r2SCAN gives the (101)[010] symmetric tilt grain boundary in C11b MoSi2 (loading along the GB normal at 0 K, no Poisson relaxation, 30-site bicrystal cell, narrowest dimension 3.2 Å, GB separation 15 Å, cutoff 450 eV, strain from clean bicrystal length L0, σ > 0 in tension) a normal component of stress at 16.5% extension of 41.0 GPa. RPBE gives Zr substituting for Ni at the Σ5 (310)[001] symmetric tilt grain boundary in CsCl-type NiAl (0.52 nm² of GB area per Zr atom, stretched perpendicular to the GB plane at 0 K, in-plane lattice parameters fixed, bicrystal of 112 sites, 5.7 Å minimum width, GBs 13 Å apart, strain measured from the undoped bicrystal length, tension taken as positive) a normal component of stress at 16.5% extension of 15.8 GPa. PBEsol gives a substitutional sulfur impurity at the Σ5 (210)[001] symmetric tilt grain boundary in face-centered cubic copper (0.14 nm² of GB area per S atom, stretched perpendicular to the GB plane at 0 K, in-plane lattice parameters fixed, bicrystal of 30 sites, 3.6 Å minimum width, GBs 12 Å apart, strain measured from the undoped bicrystal length, tension taken as positive) (remark: not fully relaxed; a rearranged structure's, as it has already given way in part) a normal component of stress at 9% extension of 4.7 GPa, a normal component of stress at 18.75% extension of 8.5 GPa, a normal component of stress at 19.5% extension of 7.7 GPa and a normal component of stress at 21% extension of 7.3 GPa. PBEsol gives the perfect bcc lattice of tungsten (T = 0 K, pulled ⊥ (112), fixed transverse lattice, no shear, minimal cell (no slip possible), σ > 0 in tension) a normal component of stress at 18% extension of 46.8 GPa, a normal component of stress at 21% extension of 49.0 GPa, a normal component of stress at 24% extension of 50.5 GPa, a normal component of stress at 27% extension of 51.5 GPa, a normal component of stress at 30% extension of 52.0 GPa and a normal component of stress at 33% extension of 52.3 GPa.